Calculated properties

crystal  system  method  remark  rotationally averaged electronic polarisability in the static limit [Å3]
gaseous MgPh2  name: diphenylmagnesium  ωB97M-V without VV10//ωB97X-D3(BJ)  not checked against measurements  25.1
gaseous In(OH)(Me-amd)2  name: bis(N,N'-dimethylacetamidinato)(hydroxo)indium  ωB97M-V without VV10//ωB97X-D3(BJ)  not checked against measurements  25.2
gaseous Nb(SiMe3)F4  name: tetrafluoro(trimethylsilyl)niobium  ωB97M-V without VV10//ωB97X-D3(BJ)  not checked against measurements  16.4
gaseous Ti(NHMe)(NMe2)3  name: tris(dimethylamido)(methylamido)titanium  ωB97M-V without VV10//ωB97X-D3(BJ)  not checked against measurements  25.4
gaseous V(SMe)4  name: tetrakis(methanethiolato)vanadium  ωB97M-V without VV10//ωB97X-D3(BJ)  not checked against measurements  27.3
gaseous S(NEt2)2  name: bis(diethylamido)sulfur  ωB97M-V without VV10//ωB97X-D3(BJ)  not checked against measurements  20.7
gaseous B(NH2)(NHtBu)2  name: aminobis(tert-butylamino)borane  ωB97M-V without VV10//ωB97X-D3(BJ)  not checked against measurements  20.9
gaseous NbCl5(C2H4)  name: pentachloro(ethylene)niobium  ωB97M-V without VV10//ωB97X-D3(BJ)  not checked against measurements  21.8
gaseous NbF5(py)  name: pentafluoro(pyridine)niobium  ωB97M-V without VV10//ωB97X-D3(BJ)  not checked against measurements  15.5